Task: estimate the GGA-PBEsol result for MnFe2PdNi2 (space group Pmmm).
Answer: density of states N(E) averaged over approximately EF ± 0.4 eV 0.965 states/eV per atom and maximum site-projected spin moment 2.902 μ_B

Q: What does GGA-PBEsol give for Co2Sn3 (space group P-3m1)?
A: The density of states N(E) averaged over approximately EF ± 0.2 eV is 0.511 states/eV per atom.

Task: estimate the N12-SX result for Al₄CuO₈Zn (space group F-43m, cubic) (at 8 GPa).
Answer: net magnetization 0.07 Bohr magnetons per atom

Task: estimate the HSE result for SrZrTeO6 (space group P312).
Answer: cell volume per atom 14.9 Å^3/atom